Mo₂N(001) slab (β phase, Mo/N termination) with MoO(NH₂)Cl₃ adsorbed; rev-vdW-DF2; N-H bond length within the adsorbate: 1.02 Å; Mo-O bond length within the adsorbate: 1.82 Å